First-principles data

Within r²SCAN+SOC, MgAu3Zn4 (C2/m) is found to have a N(E) within ~0.2 eV of EF of 0.218 states/eV per atom.